Simulation summary

## SiO2 on Si0.75Ge0.25(001) with the in-plane lattice parameter of the Si0.75Ge0.25 fixed to that of Si, Si dangling bond (backed by two Si and one Ge, a model of the Pb1 centre) with added NH2 near the interface, 1.0 Å from interface 1 on the Si0.75Ge0.25 side
DFT-r2SCAN results
remark: one site in one model; the site was built around H, so may be tight; a lower structure may be missing; the passivant also bonds to other atoms; its depth differs with its charge; not checked against measurements
E_b (positive if bound) relative to an isolated NH2 radical at fixed charge 0: 3.67 eV
binding energy (positive if bound) relative to a free NH2 radical, Fermi level at the VBM of Si0.75Ge0.25: 3.67 eV
E_b relative to an isolated NH2 radical (positive if bound), E_F at midgap of Si0.75Ge0.25: 3.67 eV
NH2 binding energy (positive = bound), free-radical reference, Fermi level at the bottom of the Si0.75Ge0.25 conduction band: 3.66 eV

## a Ga dangling bond (backed by three N) with added NH2 near the interface of SiO2 on the polar faces of GaN, 0.7 Å into the GaN from interface 1, the Ga face, (0001), of GaN against SiO2
DFT-HSE06 results
remark: one site in one model; the site was built around H, so may be tight; a lower structure may be missing; the passivant also bonds to other atoms; its depth differs with its charge; not checked against measurements
E_b (positive if bound) relative to an isolated NH2 radical at fixed charge 0: 4.05 eV
binding energy (positive if bound) relative to a free NH2 radical, Fermi level at the VBM of GaN: 2.47 eV
E_b relative to an isolated NH2 radical (positive if bound), E_F at midgap of GaN: 2.65 eV
NH2 binding energy (positive = bound), free-radical reference, Fermi level at the bottom of the GaN conduction band: 4.05 eV